Simulation summary

formula & symmetry & case & theory & result \\
\hline
CuSnO2 (copper tin oxide) & P4mm & free-standing 2D crystal, 3 layers & PBE+D3(BJ) & average nearest-neighbor distance ⟨dNN⟩ 2.030 angstrom; distance between the outermost atomic planes 9.938 angstrom; mean interlayer distance 4.206 angstrom \\
Mo-Co-Ni compound Mo2Co2Ni & I4/mmm & (110) slab, 7.4 Å film & LDA & calculated VBM–CBM gap 0.00 eV \\